Calculated properties

| Crystal | Space group | Theory | Result |
|---|---|---|---|
| Br6CsKU | #216 | PBEsol+SOC | magnetic moment 0.18 Bohr magnetons per atom |
| selenious anhydride (SeO2) | #26 | GAM | electron band mass 1.30 m₀ |